We ran r²SCAN+rVV10 on InGeS3 (P-31m) and found that its MFP below which phonons contribute 50% of κ_lat at room temperature (r²SCAN, BTE) is 65.5 nm and its r2SCAN BTE 4ph share of heat-carrying phonon scattering at room temperature is 6.3 %.
When cubic ordered Ga0.875Al0.125Sb (F-43m, no. 216) (temperature: 300) is calculated with Boltzmann equation in PET-MAD, on a structure that the potential relaxed and DFT didn't, the fraction of the scattering of heat-carrying phonons arising from four-phonon (4ph) processes at room temperature in a Boltzmann transport calculation with a machine learning interatomic potential (MLIP) is 20.0 %, the phonon mean-free-path at a normalised accumulated thermal conductivity of 0.5 at room temperature (Peierls–Boltzmann equation, ML interatomic potential) is 1283.9 nm, the MLIP lattice thermal conductivity in the a direction at room temperature from the phonon BTE is 38.77 W/(m K), the κ_L along b at room temperature (BTE, MLIP) is 38.77 W/(m K) and the κ_L,c(300 K) from MLIP + phonon BTE is 38.77 W/(m K).
We ran r²SCAN+rVV10 on orthorhombic SrLiSb2 (Pnma, no. 62) and found that its modulus of rigidity is 22 GPa and its elastic modulus (E) is 55 GPa.
We ran DFT (r2SCAN) on tetragonal Ga2Ce5Ge (I4/mcm, no. 140) and found that its ρ is 7.05 g/cc, its formation energy with respect to competing phases is 13 meV atom⁻¹, its cohesive energy of the solid is 4.25 eV per atom and its DOS at E_F is 1.22 per eV per atom.
When tetragonal AlFeSi (P4mm, no. 99) (double counting: fixed, bands: r2scan, kelvin: 600, wavelength: 5000) is calculated with r²SCAN+DMFT at 600 K with a fixed double counting, the band gap in the paramagnetic state (DMFT optics) is 0.0 eV, the DMFT-calculated reflectivity R at λ = 5000 nm is 94 % and the α_sol (flat surface, DMFT) is 54.1 %.
When monoclinic CrMgP2O7 (C2, no. 5) is calculated with hybrid DFT (HSE06) (remark: without LO-TO splitting), the maximum zone-center phonon frequency (no LO-TO splitting) is 1184 1/cm.
When Tb5SnTe5 (Cm) is calculated with r²SCAN+rVV10, the atomic volume is 31.8 Å^3/atom.
When orthorhombic Sc2YO4 (Cmcm, no. 63) is calculated with DFT (r2SCAN), the electrical resistivity of a square nanowire 8 nm wide at room temperature (r2SCAN, with any SOC correction) is 36.1 micro-ohm cm, the Drude relaxation time at room temperature (r2SCAN, with any spin-orbit correction) is 10.6 fs, the electrical resistivity due to phonon scattering at 77 K in the Ziman approximation, using r2SCAN with any correction for spin-orbit interaction is 4.41 micro-ohm cm, the unscreened plasma frequency (r2SCAN, spin-orbit corrected where applicable) is 2.85 eV, the temperature coefficient of the phonon-limited resistivity at room temperature (r2SCAN, with any spin-orbit correction) is 0.440 % per K and the resistivity along the most resistive direction divided by that along the least resistive (r²SCAN, any spin-orbit correction included) is 7.23.
When orthorhombic PtSrLi4 (Pmma, no. 51) is calculated with r²SCAN, from the Fermi surface, the average Drude plasma frequency is 3.59 eV.
When the tetragonal ordered Mg0.5Cd0.5Se (113) surface (P-4m2, no. 115) is calculated with r²SCAN+rVV10, the specific surface energy is 0.69 J/m².
We ran HSE06+D3 on Li2InAlTe4 (I-4) and found that its theoretical band gap E_g is 2.55 eV.
When rhombohedral Ga4Co5Fe (R-3m, no. 166) (double counting: fixed, bands: r2scan, kelvin: 600) is calculated with r²SCAN+DMFT at 600 K with a fixed double counting, paramagnetic, with an assumed rate for phonons (remark: sensitive to the assumed scattering), the paramagnetic DMFT Seebeck coefficient at 600 K is -32 uV/K.
When tetragonal ReNb4Ta4 (I4/mmm, no. 139) is calculated with Ziman's formula (on r²SCAN's electron-phonon coupling, with PBEsol's spin-orbit correction), the temperature coefficient of the phonon-limited resistivity at room temperature (r2SCAN, with any spin-orbit correction) is 0.358 % per K.
We ran rev-vdW-DF2 on trigonal Nb2N (P-3m1, no. 164) and found that its net magnetic moment μ is 0.00 Bohr magnetons per atom.
We ran DFT (r2SCAN) on the rhombohedral Nb2TiC2 (0001) surface (R-3m, no. 166) and found that its work function is 4.73 eV.
We ran a model fitted to full electron-phonon transport (PBEsol, on bands fitted to HSE06's) on trigonal HgAs2O6 (P-31m, no. 162) and found that its maximum n-type power factor (direction-averaged, from a model fitted to full matrix elements) is 3.1 μW/(cm K²).
We ran anisotropic Eliashberg theory in PBEsol on rock-salt DySe and found that its superconducting transition temperature from anisotropic Eliashberg theory is 3.5 K.
When tetragonal AlZn2AgSe4 (I-4, no. 82) is calculated with r²SCAN+rVV10, the net magnetic moment μ is 0.00 Bohr magnetons per atom.
We ran HSE06 with independent particles on orthorhombic ordered Sc0.5Al0.5N (Pna21, no. 33) (wavelength: 589) and found that its optical absorption coefficient at 589 nm (HSE06 bands) is 0 per μm, its HSE06 high-frequency dielectric constant in the independent-particle approximation is 4.78 and its Abbe number ν_d calculated with HSE06 bands is 26.8.
When rhombohedral GeVO2 (R-3m, no. 166) is calculated with r²SCAN+DMFT at 600 K (remark: with mostly assumed scattering), the electronic thermal conductivity κ_e in the paramagnetic state at 600 K from DMFT is 36.9 W/(m K).
When rhombohedral Mn3Mg8O11 (R-3m, no. 166) is calculated with r²SCAN+U, the modulus of rigidity is 110 GPa and the elastic modulus (E) is 270 GPa.
When cubic Co20Mn3B6 (Fm-3m, no. 225) is calculated with r²SCAN+DMFT at 600 K with a fixed double counting, paramagnetic, with an assumed rate for phonons, the ρ(T = 600 K) calculated within DMFT is 90 micro-ohm cm and the paramagnetic DMFT Seebeck coefficient at 600 K is -1 uV/K.
We ran r²SCAN+rVV10 on monoclinic Tl2Sb3Te6 (C2/m, no. 12) and found that its ρ is 6.90 g/cc, its formation energy with respect to competing phases is 38 meV atom⁻¹, its cohesive energy of the solid is 2.72 eV per atom and its DOS at E_F is 0.54 per eV per atom.
We ran Boltzmann equation in r²SCAN on trigonal Ir2EuP2 (P3221, no. 154) (remark: without scattering by spins) and found that its κ_ph anisotropy ratio (max/min, 300 K, r2SCAN-BTE) is 1.83, its lowest principal lattice thermal conductivity at room temperature from the phonon Boltzmann equation with r2SCAN force constants is 4.34 W/(m K) and its mean phonon thermal conductivity at room temperature calculated with the r2SCAN functional is 5.54 W/(m K).
When Mg3ZnS4 (Pmn21) is calculated with hybrid DFT (HSE06), the atomic volume is 22.0 Å^3/atom.
We ran Boltzmann equation in r²SCAN on tetragonal CdCu2Cl4 (P-42m, no. 111) and found that its average phonon linewidth-to-frequency ratio at room temperature from the Boltzmann transport equation with r2SCAN is 24.61 %.
We ran r²SCAN+U on triclinic CrVP4O14 (P1, no. 1) and found that its bulk modulus B_0 is 72 GPa.
When CaRhAs2 (Cmcm) is calculated with r²SCAN+rVV10, the E_form is -0.86 eV per atom.
We ran DFT (r2SCAN) on monoclinic ScNdI3 (C2/m, no. 12) and found that its ε_elec from r2SCAN is 8.11.
We ran DFT (r2SCAN) on cubic ordered Zr0.5Ti0.5W2 (F-43m, no. 216) and found that its modulus of rigidity is 94 GPa and its elastic modulus (E) is 247 GPa.
When T2-phase Ta5GeB2 is calculated with DFT (r2SCAN), the rms Fermi velocity is 4.76 10⁵ m/s, the ω_p (E ∥ a) is 3.58 eV, the unscreened plasma frequency along b is 3.58 eV and the ω_p,c is 3.49 eV.
When hexagonal IrRuDyBa3O9 (P63mc, no. 186) is calculated with DFT (r2SCAN), the E_form is -2.45 eV per atom.